interstitial W in amorphous HfO$_{2}$, charge +2, Fermi level at mid-gap, mean over cells' lowest sites / DD-PBE0 on r2SCAN geometries (remark: not checked against measurements; a learned potential made the glass) / solution energy with a gas-phase W atom as reference: -5.38 eV
Si (Fd-3m) with O on 3.12% of the Si sites (1.5×10²¹ cm⁻³), periodic array of neutral dopants, at the undoped r2SCAN lattice, site symmetry mm2, no spin-orbit coupling / r²SCAN (remark: not checked against measurements; the host is distorted throughout the cell; other states lie between the host-like edges) / theoretical change in the gap between the host-like VBM and CBM on doping: 0.182 eV
cluster of 4 Sn atoms on Pt(111), lowest heaped or upright form / r2SCAN+rVV10 (remark: the program warned about an electronic state) / d$_{min}$(Sn-Sn) in the cluster: 2.91 Å / d$_{min}$ to surface Pt: 2.53 Å / overall charge state of the cluster from Bader charge analysis: 2.12 e / cluster-projected net spin moment, Hirshfeld scheme: 0.0 μ_B / cluster–support adhesion energy, E$_{adh}$ (gas-phase cluster fixed in the adsorbed geometry as reference, positive for binding): 10.72 eV
MgBr$_{2}$ (top)/HfSe$_{2}$ (bottom) bilayer with antiparallel alignment and AbC BaC stacking, sites lettered from the bottom, anions in capitals, strained to a common lattice / optB86b-vdW (remark: not checked against measurements) / electrostatic potential offset between vacuum plateaus (top minus bottom): 81.7 mV / frequency of the shearing vibration between rigid layers: 12.0 cm⁻¹ / layer-breathing phonon frequency with the layers treated as rigid: 29.2 cm⁻¹
clean Rh(111), band of the up-and-down vibration of H bonded to three Rh (one mode per cell) at the reacting site before the step OMe* + H* → MeOH (earlier: MeOH dissociates at a bond to H), 1.0 nm² cell / r2SCAN+rVV10 (remark: not checked against measurements) / infrared intensity per cell for polarization perpendicular to the surface: 0.3 km/mol
complex of Rh(SiHCl2)Cl2 with HCl resulting from gas-phase silyl group transfer between RhCl3 and SiH2Cl2, spin multiplicity 1 / ωB97X-D3(BJ) (remark: a ground state's spin is unsure) / S − ΣS(free reactants) at 298 K, 1 bar: -154.0 J/(mol K)
ligand-exchange pathway from WH$_{2}$Br$_{3}$ + SiH$_{4}$ to WH$_{3}$Br$_{2}$ + SiH$_{3}$Br in the gas phase / PW6B95-D3(BJ)//ωB97X-D3(BJ) (remark: not checked against measurements; strong spin-orbit coupling is left out) / Δ‡H at 298 K (doublet PES, referenced to separated reactants): 52.9 kJ/mol
bare W(110), one impact of a neutral 50 eV Ar atom, incident at 75° from the normal, on a line that passes 1.79 Å from W at the top and 1.24 Å from W at the top, slab at 0 K, depths below the host's highest atom, negative above it / r2SCAN molecular dynamics (remark: one trajectory, not a mean) / ΔPE at 25.9 fs: 0.04 eV / ΔPE at 30.1 fs: 0.13 eV / ΔPE at 64 fs: 3.08 eV / ΔPE at 94 fs: 1.48 eV / ΔPE at 127.9 fs: 0.47 eV / ΔPE at 161.6 fs: 0.33 eV
polar orthorhombic (Pca21) HfO2 with Sc on 6.25% of the cation sites and compensating vacancies on 1.56% of the O sites, (111) film at 0% biaxial strain, one quasi-random Hf30Sc2O63 cell, uniform polarization reversal with the polar and spacer layers swapping roles / HSE06 on r2SCAN+rVV10 geometries / theoretical E$_{g}$ (at the transition state): 5.67 eV
non-crystalline Ga-Zn oxide of metal composition Ga:Zn = 1:1, Zn atom (bonded to 5 O at 1.98 to 2.23 Å), defect-free, quenched sample 3 / LAK on r2SCAN geometries (remark: such values missed their lab check; a learned potential made the glass; the sign means little, as η is near 1) / zinc-67 quadrupolar coupling C_Q: -9.7 MHz
cubic RuAl (ruthenium aluminide) (Pm$\bar{3}$m), Zr diffusion via vacancies, starting from Zr on Ru's site and a vacancy of Ru, whose lowest pair has Zr moved to Al's site / r²SCAN (remark: this method missed its lab check; an upper bound) / E$_{a}$ for diffusion at constant c$_{v}$: 2.11 eV
non-crystalline Al$_{2}$O$_{3}$ carrying 7.2 fluorine atoms per nm² of surface, Ga atom (bonded to 3 C, and to O of the surface) of intact adsorbed GaEt3, coverage 0.90 per nm² / r2SCAN+rVV10 (remark: one small patch, and a learned potential made the glass; the surface is metastable, as it has a lower form; a bond of the surface opens) / smallest bond length d(Ga–C): 1.95 Å / maximum Ga–C bond length: 2.27 Å / gallium–oxygen bond distance to the surface: 2.16 Å / z − z(top heavy atom of the adsorbate-free surface): 0.1 Å
cubic indium(III) phosphide (F$\bar{4}$3m), substitutional N on the P site neighboring the H interstitial, charge 0, spin 1/2, about C3v symmetry, nucleus: H with 1 N at 1.03 Å, part of the defect, 2.32 Å from the atom with the most spin / r2SCAN on HSE06 geometries / ¹H isotropic hyperfine coupling constant: -25.7 MHz / ¹H anisotropic hyperfine constant b (A∥ = a + 2b): 20.6 MHz / atomic spin population (Voronoi partitioning): 0.199 electrons
cubic Mo$_{3}$Si (trimolybdenum silicide) (Pm$\bar{3}$n), bound B–vacancy pair, with the vacancy on the Mo site,, B next to 2 Si and 6 Mo, including the vacancy's formation, B taken from B2H6 with release of H2, removed Mo referred to the pure element / r²SCAN (remark: not checked against measurements) / solution energy without ZPE correction: 2.48 eV / heat of solution with zero-point correction: 2.11 eV
monoclinic gallium(III) oxide, substitutional Cr on the Ga site, octahedral Ga site, charge +1, 2 unpaired electrons / GGA-PBEsol (remark: its small supercell probably lowers the symmetry; sensitive to a small gap between the defect's levels) / smallest eigenvalue of the on-site force-constant matrix of Cr: 21.6 eV/Å² / Cr self-force constant in the principal direction of intermediate stiffness: 22.9 eV/Å² / on-site spring constant k$_{max}$ of chromium in the direction of greatest stiffness: 25.1 eV/Å²
clean Mo(110), band of the rock of CH3 bonded to C (4 modes per cell) at the reacting site after the step Ru(dmbd)(CO)3 → Ru(dmbd)(CO)2* + CO* (dmbd = 2,3-dimethylbutadiene), 1.1 nm² cell / r2SCAN+rVV10 (remark: such values missed their lab check in r2SCAN+rVV10; the product may have lower forms) / intensity-weighted ⟨ν̃_harm⟩: 1027 cm⁻¹ / ν̃_harm with H replaced by ²H: 845 cm⁻¹
hexagonal Pd$_{2}$Si (palladium silicide) (P$\bar{6}$2m), Bi diffusion via vacancies, on Pd's site, paired with a vacancy of Pd / PBEsol on r2SCAN geometries (remark: not checked against measurements; the host rearranges differently round the pair and the lone vacancy) / solute–vacancy binding energy (positive = attractive): 0.54 eV
amorphous In-Zn oxide (In:Zn = 1:2), Zn atom (bonded to 3 O and 1 H; to 4 O without the defect; 1.94 Å from the defect) at an O vacancy holding one H (charge -1; as H on metal; the missing O was bonded to 4 Zn; nearest metals Zn at 1.7 Å, Zn at 1.7 Å, Zn at 1.9 Å, Zn at 2.3 Å and Zn at 3.2 Å) / r²SCAN (remark: not checked against measurements; a learned potential made the glass; it may ionize in a larger cell; metals trap two of the electrons, and in HSE06 such forms are almost never as stable as charge +1; without the cell's charged background, about 0.2 eV higher per unit of positive charge; with the core hole its sign may differ) / Zn 1s XPS binding energy shift (initial-state approximation) referenced to the mean of all Zn sites in the defect-free film: 0.65 eV / initial-state contribution to the Zn 1s binding energy shift, referenced to the same atom with no defect present: 0.69 eV
vacuum-separated Hf$_{0.5}$Zr$_{0.5}$O$_{2}$ (101) slab containing 6 cation planes and constructed from the tetragonal structure (space group P42/nmc), indexed on a 3.6 × 3.6 × 5.2 Å cell, Hf and Zr in alternate planes, bare, doped with 1 Ce for Hf per 45 Å² cell, dopants in the outermost cation layer / one-shot HSE06 on r2SCAN+rVV10 orbitals and geometries (remark: the same calculation in r2SCAN+rVV10 missed its lab check) / segregation energy of Ce from the film's middle, negative if favorable: -1.011 eV per Ce
hydroxylated m-HfO$_{2}$($\bar{1}$11) slab with 2.3 singly coordinated and 2.3 bridge-bonded OH groups per nm² of surface, O atom (bonded to C, and to Hf of the surface; one of 3 alike) of intact adsorbed dicobalt hexacarbonyl tert-butylacetylene, coverage 0.76 per nm² / r2SCAN ΔSCF on r2SCAN+rVV10 geometries (remark: not checked against measurements) / initial-state part of the O 1s shift (relative to O bonded to C in gaseous CCTBA): 0.89 eV
freestanding 1L h-BN, one impact of a neutral 50 eV Ar atom, incident at 75° from the normal, on a line that passes 1.94 Å from N at the top and 1.56 Å from B at the top, slab at 0 K, at the moment of the greatest force on the projectile / r²SCAN (remark: not checked against measurements; one trajectory, not a mean) / PE vs. resting slab + distant projectile: 3.06 eV
bare rutile TiO$_{2}$(110), ordered monolayer of the carboxylic acid C11H5F17O2 (R-COOH → RCOO* + H*, R = 1H,1H,2H,2H-perfluorodecyl, H* on a surface anion), 2.61 molecules per nm², 1 per cell / rev-vdW-DF2 (remark: this kind of calculation missed its lab check; sensitive to the slab's thickness; such tilts were far too large) / angle between the chain axis and the surface normal: 50 °
hafnon (hafnium orthosilicate), substitutional Co on the Hf site, charge -1, spin 2, about C2v symmetry, nucleus: Hf with 8 O at 2.10 to 2.28 Å, 3.49 Å from the atom with the most spin, mean of 2 alike / r2SCAN on HSE06 geometries (remark: hardly checked against measurements for such a metal; the isotropic part lacks core polarization) / Hf-177 isotropic HFCC: -1.49 MHz / ¹⁷⁷Hf anisotropic hyperfine parameter b (A∥ = a + 2b): -0.08 MHz
cubic RuSi (ruthenium monosilicide) (Pm$\bar{3}$m), under a constant hydrostatic tension of 2 GPa, in shear on (110) along [001], other stresses relaxed, stress and strain counted from the hydrostatic state / r²SCAN / true shear stress at a shear strain of 1.4%: 0.99 GPa / true shear stress at a shear strain of 3.5%: 2.72 GPa / true shear stress at a shear strain of 7%: 6.04 GPa / true shear stress at a shear strain of 10.5%: 9.37 GPa